First-principles data

Fe1 Ru2 V1 [Fm$\bar{3}$m]; r²SCAN; magnetic moment 1.17 μB per atom
epsilon-ditungsten carbide; r²SCAN; compression modulus 354 GPa
GdTiTeI5 [P1]; r²SCAN; formation energy -1.16 eV atom⁻¹
Rb2NaInF6 [P-3m1]; PBE0; mean atomic volume 19.9 A^3/atom